Simulation summary

Compound & Space group & Method & Result \\
\hline
LiCo$_{3}$Fe$_{7}$GeO$_{16}$ & R3m, No. 160 & r2SCAN+U & density 5.02 g/cm^3; energy relative to competing phases 59 meV/atom \\
SrVO$_{3}$F & P2$_{1}$/m, No. 11 & r2SCAN & density 3.77 g/cm^3; energy relative to competing phases 28 meV/atom; cohesive energy E$_{c}$ 5.79 eV per atom \\